Calculated properties

Q: What does optB88-vdW//rev-vdW-DF2 give for the reaction Ni(CH2CHCH2)(Cp)* → Ni(CH2CHCH)(Cp)* + H* on Ni-terminated δ-Ni2Si(100) (axes b < a < c) precovered with 2.9 N(CH3)2 per nm² (1.05 nm² cell) (remark: the same calculation in rev-vdW-DF2 missed its lab check on clean surfaces' barriers; the surface itself rearranges; the layer rearranges into a higher form than its reference, and a lower one may exist)?
A: The transition-state level on the energy profile, with the gas-phase reactant as zero is -0.49 eV.

Q: What does r²SCAN+rVV10//rev-vdW-DF2 give for the surface step Rh(COD)* + O* → Rh(cyclo[CCH2CH2CHCHCH2CH2CH])* + OH* on Rh(100) (cod: 1,5-cyclooctadiene) (remark: this method puts whole depositions too far uphill)?
A: The reaction energy at infinite separation of the adsorbed species is -0.35 eV.

Task: estimate the hybrid DFT (HSE06) result for an Al atom (bonded to 4 O at 1.75 to 1.85 Å; 2.8 Å from the defect's centre; 5.7 Å into the amorphous Al2O3 from the interface) at an O vacancy (charge +2; 3.8 Å into the amorphous Al2O3 from the interface) in a stack of Al2O3 on (001) silicon (remark: one small model of the interface; includes a wider rearrangement of the stack; an unsure alignment).
Answer: IAO partial charge on Al in the ground state 1.38 e

Q: What does harmonic transition-state theory on RPBE//rev-vdW-DF2 give for the reaction SiCl4* → SiCl3* + Cl* on Si-terminated NiSi2(111) precovered with 15.6 Ni per nm² (1.15 nm² cell) (remark: DFT didn't follow the whole path)?
A: The log10 of the reverse rate constant in s⁻¹ at 300 °C, per site at unit coverages is 2.4 and the log10 of the reaction probability per gas-surface collision at 300 °C is -8.5.

Task: estimate the rev-vdW-DF2 result for SiHI2 adsorbed at Co/Si-terminated CoSi(100) with 1.3 nm⁻² of pre-adsorbed iPr-amd (1.56 nm² cell, iPr-amd: N,N'-diisopropylacetamidinate) (remark: a bond is so stretched that an adsorbate may be little more than its pieces).
Answer: net adsorbate charge (Bader partitioning of the electron density) -0.48 e, change in surface work function after adsorption 0.37 eV and highest harmonic wavenumber of the adsorbate 1701 cm^-1

Q: What does HSE06 on r²SCAN geometries give for an O atom (bonded to 3 In and 1 Zn; 3.09 Å from the defect) at an O vacancy holding one H (charge +1; as H on metal; the missing O was bonded to 3 In and 1 Zn; nearest metals In at 2.1 Å, In at 2.2 Å, Zn at 2.6 Å, In at 2.7 Å and Zn at 2.9 Å) in a-InGaZnO (In:Ga:Zn = 3:1:1) (remark: such values missed their lab check; a learned potential made the glass)?
A: The electric quadrupole coupling constant C_Q of the O-17 nucleus is 1.46 MHz.

Task: estimate the DFT (PBEsol) result for a periodically ordered alloy containing 1 W_Cu per 16 Cu lattice sites in Cu (Fm-3m) (neutral Cu15W cell of symmetry Im-3m, in tension along [110], other stresses relaxed).
Answer: true axial stress σt under 1% tensile strain 1.34 GPa, true axial stress σt under 2.5% tensile strain 3.00 GPa, true axial stress σt under 5% tensile strain 4.61 GPa, true axial stress σt under 6.2% tensile strain 4.88 GPa, true axial stress σt under 7% tensile strain 4.98 GPa and true axial stress σt under 7.5% tensile strain 4.91 GPa

Q: What does rev-vdW-DF2 give for the splitting of surface-bound HCOOH into surface-bound HCOO and H on the ruthenium (10-15) surface already carrying 1.8 cyclopentadienyl ligands per square nanometer (1.69 nm² cell)?
A: The O-H separation at the saddle point for the dissociating bond is 1.33 angstrom, the imaginary frequency of the transition state (magnitude, rigid slab) is 1005 cm^-1, the q_Bader(ads) at the TS is -0.38 e and the zero-point energy correction to the forward activation energy is -0.18 eV.

Q: What does r²SCAN+rVV10 give for the etch reaction YF3(s) + 2 HI(g) → YFI2(g) + 2 HF(g) of solid YF3 (Pnma)?
A: The overall ΔE per removed atom is 4.92 eV.

Q: What does binary-encounter-Bethe (BEB) theory on G0W0 levels//ωB97X-D3(BJ) give for gaseous Co(PF3)2 (name: bis(trifluorophosphine)cobalt) (remark: not checked against measurements)?
A: The Maxwellian electron-impact ionization rate coefficient at Te = 2 eV is 5.8e-16 m³/s, the Maxwellian electron-impact ionization rate coefficient at Te = 3 eV is 3.3e-15 m³/s, the Maxwellian electron-impact ionization rate coefficient at Te = 5 eV is 1.8e-14 m³/s and the Maxwellian electron-impact ionization rate coefficient at Te = 10 eV is 9.1e-14 m³/s.

Q: What does PBEsol on r²SCAN geometries give for vacancy-assisted Zn migration in Ti2N (P42/mnm) (on Ti's site, paired with a vacancy of Ti) (remark: not checked against measurements; activation energies built on it missed their lab check)?
A: The Em along [001] is 2.23 eV and the upper bound on the migration barrier for three-dimensional diffusion is 2.23 eV.

Q: What does r²SCAN+rVV10 on r²SCAN geometries give for an extra Mo atom in amorphous Y2Si2O7 (Fermi level at mid-gap) (remark: not checked against measurements; a learned potential made the glass)?
A: The stable charge state q is 3 e.

Q: What does r²SCAN ΔSCF on r²SCAN+rVV10 geometries give for an F atom (bonded to Zr of the surface; accepting an H bond from O; one of 2 alike) of reacted ClF3 (split into ClF (on O) and 2 × F (on Zr)) on monoclinic ZrO2(-111) hydroxylated to 4.5 bridged OH groups/nm² (coverage 0.75 per nm²) (remark: not checked against measurements; other products may be lower)?
A: The F 1s core-level shift vs. the mean of the 3 F atoms bonded to Cl in gas-phase ClF3 is -4.57 eV, the F 1s initial-state CLS relative to the F bonded to Cl in the free ClF3 molecule, mean of 3 such atoms is -3.21 eV and the ΔEFS(F 1s) relative to the mean over 3 F atoms bonded to Cl in gaseous ClF3 is -1.36 eV.

Task: estimate the HSE06 on r²SCAN geometries result for an O atom (bonded to 1 In, 2 Ga and 1 Zn; 2.89 Å from the defect) at an O vacancy (charge 0; the missing O was bonded to 2 Ga; nearest metals Ga at 1.7 Å, Ga at 1.7 Å, Zn at 2.7 Å, Ga at 2.9 Å and Zn at 3.1 Å) in a-InGaZnO (In:Ga:Zn = 1:4:1) (remark: such values missed their lab check; a learned potential made the glass).
Answer: electric quadrupole coupling constant C_Q of the O-17 nucleus -2.94 MHz

Q: What does optB88-vdW on rev-vdW-DF2 geometries give for an ordered monolayer of the carboxylic acid C13H23F3O2 (R-COOH → RCOO* + ½ H2, R = 12,12,12-trifluorododecyl) on clean NiAl(110) surface (4.33 molecules per nm², 1 per cell) (remark: not checked against measurements)?
A: The average reaction energy per adsorbate (uncoated surface and gas as reference, negative = favourable) is -3.10 eV.

Task: estimate the r²SCAN + T-matrix result for C on P's site in zinc-blende InP (F-43m) (charge -1) (remark: not checked against measurements; the defect's scattering is probably a little low; a charged defect's resonance can depend on the cell's size).
Answer: ν_res, lowest resonant scattering frequency of phonons, sharp or broad, from phase shifts 3.0 THz

Q: What does harmonic transition-state theory on rev-vdW-DF2 give for the reaction CHNC* → CH* + CN* on Co/Si-terminated CoSi2(110) (remark: this method missed its lab check on barriers)?
A: The log10 of the rate constant of the forward reaction in s⁻¹ at 200 °C is 1.5, the log10 of the rate constant of the forward reaction in s⁻¹ at 300 °C is 3.6, the log10 of the rate constant of the forward reaction in s⁻¹ at 400 °C is 5.1 and the log10 of the reverse rate constant in s⁻¹ at 300 °C, per site at unit coverages is 2.4.

Task: estimate the DFT (r2SCAN) result for Sn in the Σ = 5 (310) symmetric tilt boundary of fcc Ir, tilt axis [001] (substituting for Ir, 1.07 solute atoms per nm²).
Answer: smallest distance between an tin atom and any iridium atom 2.76 angstrom, QTAIM (Bader) atomic charge of the Sn solute 1.10 e and change in grain boundary normal expansion with respect to the clean boundary 0.04 angstrom

Q: What does r²SCAN+rVV10 give for the band of the bend of OH bonded to Si (2 modes per cell) at the reacting site before the step O-H* + SiMe3(NMe2) → O-SiMe3* + HNMe2 on OH/NH-terminated β-Si3N4(0001) (6.0 OH nm⁻², 6.0 NH nm⁻²) (1.5 nm² cell) (remark: such values missed their lab check in r2SCAN+rVV10)?
A: The ν̃_harm of the band's lowest-wavenumber component is 983 cm^-1, the harmonic vibrational frequency of the band's highest mode is 998 cm^-1, the harmonic IR band position for out-of-plane polarization is 995 cm^-1 and the harmonic wavenumber ν̃ probed by an in-plane electric field is 989 cm^-1.

Q: What does r²SCAN+rVV10 give for the ligand transfer F* + SiCl2(CH3)2 → Cl* + SiFCl(CH3)2, which hands Cl to a top Ga atom (originally bonded to 5 F) on amorphous GaF3 model (1.39 nm² cell) (remark: one site of one small amorphous model)?
A: The QTAIM charge of the reacting F atom in the transition state is -0.83 e, the QTAIM charge of the reacting Ga atom in the transition state is 2.11 e, the QTAIM charge of the reacting Si atom in the transition state is 2.94 e and the QTAIM charge of the reacting Cl atom in the transition state is -0.57 e.

Task: estimate the hybrid DFT (HSE06) result for Tc at the Ti position (Tc(Ti)) in tetragonal TiSrO3 (charge +2, spin 1/2, about C1 symmetry, nucleus: O with 1 Tc at 1.97 Å, 1 Ti at 1.98 Å and 2 Sr at 2.71 to 2.75 Å, 1.97 Å from the atom with the most spin) (remark: some of the distortion may be the host's own).
Answer: ¹⁷O principal hyperfine coupling constant (smallest in magnitude) 6.36 MHz, oxygen-17 hyperfine interaction tensor eigenvalue with the middle absolute value 6.64 MHz, ¹⁷O A-tensor eigenvalue of largest magnitude -21.2 MHz and core-polarization contribution to the ¹⁷O isotropic hyperfine coupling constant 6.88 MHz

Task: estimate the LC-ωPBE-D3(BJ)/SMD//B3LYP-D4 with no outer waters result for the aqueous conversion of [Zr(C7H3NO4)(OH)2(H2O)2] (pentagonal bipyramidal, singlet, ligand bound by 2 carboxyl O and 1 ring N) to [Zr(C7H3NO4)(OH)2(H2O)3] (dodecahedral, singlet, ligand bound by 2 carboxyl O and 1 ring N) (balanced by liquid water; ligand, in any protonation state: dipicolinate) (remark: not checked against measurements).
Answer: standard Gibbs energy difference (products − reactants) at 25 °C 26.0 kJ mol⁻¹

Task: estimate the CCSD(T) with measured sublimation enthalpies and rev-vdW-DF2's formation energy of the solid result for the reaction 3 MoH2Cp2(g) + 2 Si2Cl6(g) + 12 H2(g) → Mo3Si(s) + 3 SiCl4(g) + 15 C2H4(g).
Answer: ΔrH(298 K) -2.35 eV

Q: What does PBEsol ΔSCF on r²SCAN+rVV10 geometries give for a surface Ta atom (bonded to H and 10 Ta, and to Si of the adsorbate; 0.1 Å above the adsorbate-free surface's top heavy atom; Ta-Ta 2.82 to 3.37 Å, Ta-adsorbate Si 2.84 Å) beside reacted SiH3(NiPr2) (split into C6H14NSi (on Ta) and 3 × H (on Ta)) on pristine Ta(110) (coverage 0.81 per nm²) (remark: its lab check passed, but had no case like this; other products may be lower)?
A: The Ta 4f7/2 binding energy (referenced to the Fermi level, calibrated to one measured line) is 22.15 eV and the Ta 4f7/2 BE shift from the substrate signal is 0.58 eV.